bare Ir(111), O atom (in O2; bonded to O, and to 2 Ir of the surface) of reacted O3 (split into O2 (on Ir) and O (on Ir)), coverage 0.98 per nm² by RPBE ΔSCF on r2SCAN+rVV10 geometries (remark: other products may be lower) => O 1s core-level binding energy (CLBE, Fermi-level reference, aligned to one measured peak) 531.37 eV
hydroxylated ($\bar{1}$11) face of monoclinic-phase HfO$_{2}$ bearing 2.3 terminal and 2.3 bridging OH groups per square nanometer, N atom (bonded to 3 Si, and to Hf of the surface) of intact adsorbed trisilylamine, surface coverage 0.76 nm⁻² by PBEsol ΔSCF on r2SCAN+rVV10 geometries (remark: its lab check passed, but had no case like this) => E$_{B}$(N 1s) (adsorbate-free surface E$_{vac}$ = 0, calibrated to one experimental line) 402.48 eV
clean (110) surface of NiAl, surface Ni atom (bonded to 6 Al and 4 Ni; 0.2 Å below the surface's top heavy atom; one of 8 alike) by PBEsol ΔSCF on r2SCAN+rVV10 geometries (remark: its lab check passed, but had no case like this) => Ni 2p3/2 core-level binding energy (CLBE, Fermi-level reference, aligned to one measured peak) 852.48 eV, ΔBE(Ni 2p3/2) vs. the substrate peak -0.39 eV
scission of surface-bound HCOOH into surface-bound HCO and OH on Cu(111) by RPBE//rev-vdW-DF2 => transition-state energy relative to the gas-phase reactant 1.80 eV
hydroxylated cubic bixbyite In$_{2}$O$_{3}$(111) (3.4 bridging OH/nm²), N atom (in C9H24HfN3; bonded to 2 C and Hf; accepting an H bond from O) of the adsorbed product of the step O-H* + Hf(NEtMe)4 → O-Hf(NEtMe)3* + HNEtMe, surface coverage 0.56 nm⁻² by HSE06 ΔSCF on r2SCAN+rVV10 geometries (remark: not checked against measurements; the product may have lower forms; less sure, as electrons probably drifted into a level that the hole pulls down) => N 1s binding energy shift vs. N bound to 2 C and Hf in gaseous TEMAH -0.94 eV
the gas-phase reaction PdCp2 → PdCp + Cp by a collision-limit estimate on CCSD(T)//PBE0-D3(BJ) (remark: not checked against measurements; a ground state's spin is unsure; a structure keeps a stray imaginary mode) => log10(k∞,max/s⁻¹) at 200 °C -9.3, log10(k∞,max/s⁻¹) at 300 °C -4.2, log10(k∞,max/s⁻¹) at 400 °C -0.6
the aqueous cleavage of the Si-O bond of Si(OSiH3)2(SiH3)-OSiH3 (a cluster model of silicon's native oxide) by water, 3 further explicit waters, in pure water, associative path by B3LYP-D4/C-PCM (remark: this method missed its lab check) => rise in G at 25 °C evaluated between the same two points as the ωB97M-V barrier 104.1 kJ/mol
inward diffusive transport of O at the mixed Al–Sc termination of Al$_{3}$Sc(111), 1.1 O atoms/nm², from the lowest-energy site within 2.15 Å below the surface to the lowest-energy site at a depth of 2.15–4.3 Å by r2SCAN+rVV10 on rescaled rev-vdW-DF2 geometries (remark: not checked against measurements) => overall energy barrier without zero-point correction 0.43 eV